| formula | space group | case | functional | result | measured |
|---|---|---|---|---|---|
| SrCo2P2 | I4/mmm | - | DFT (PBE) | electronic density of states near the Fermi level (within about 0.2 eV) 0.707 states/eV per atom; DOS spin polarization near E_F 29.90 %; maximum site-projected spin moment 0.305 μB | - |
| In4AlN4As | Imm2 | - | PET-OMat-S (machine-learned potential) | average volume per atom 16.9 Å³/atom | - |
| monoclinic Sn2Ge3SiN8 | Pm, #6 | - | PET-MAD-S 1.6 (machine-learned potential) | average volume per atom 13.3 Å³/atom | - |
| orthorhombic EuDy2O4 | Pnma, #62 | - | PBE+U | formation energy -3.74 eV atom⁻¹ | - |
| 2H-SiC | - | under biaxial strain of +1.6% in the (10-10) plane | DFT (PBE) | average electron effective mass 0.37 mₑ | unstrained SiC (α, wurtzite, P63mc): electron mass = 0.6 m_e |
| TlKMnF4 | I4mm | - | DFT (PBEsol) | crystallographic density D_x 5.287 g/cm^3; mean nearest-neighbour distance 2.246 Å; lattice parameter a 4.194 Å; lattice constant c 13.37 Å; mean bond length between the Tl site and its 9 nearest neighbours 2.924 Å | - |
| monoclinic CdTl2SnSb4 | Cm, #8 | - | PET-OMAD-S (machine-learned potential) | Voigt–Reuss–Hill shear modulus 16.97 GPa; Hill Young's modulus E_H 44.36 GPa; ν_VRH 0.307; speed of sound (longitudinal, polycrystalline) 3.036 km/s; polycrystalline transverse sound velocity 1.601 km/s; Debye temperature from elastic wave velocities 162.4 K | - |
| trigonal HfNb2V3N6 | P3m1, #156 | +2% axial strain along [11-20] at fixed cross-section | BLYP | electronic density of states near the Fermi level (within about 0.4 eV) 0.417 states/eV per atom | - |
| rhombohedral RuMn3Se8 | R-3, #148 | - | optB88-vdW | electronic density of states near the Fermi level (within about 0.4 eV) 0.501 states/eV per atom; DOS spin polarization near E_F -85.67 %; maximum site-projected spin moment 1.178 μB | - |
| Zn3InAlO6 | R3m | - | DFT (PBEsol) | average volume per atom 11.5 Å³/atom | - |
| hexagonal GaNbC2 | P63mc, #186 | - | LAK | average electron effective mass 0.32 mₑ | - |
| SnSiC2 | P3m1 | -2.25% biaxial strain in the (0001) plane, other dimensions held | GLLB-SC | theoretical E_gap 2.67 eV | - |